Simulation summary

Task: estimate the LDA result for Cu (remark: doubtful).
Answer: electronic DOS in a window of about ±0.4 eV centered on the Fermi energy 0.293 states/eV per atom

Q: What does SCAN give for a W-on-Mo substitution (W_Mo) in NbMoSe₄ (P-6m2, #187) (substitution level 1/4)?
A: The electronic DOS in a window of about ±0.4 eV centered on the Fermi energy is 0.385 states/eV per atom.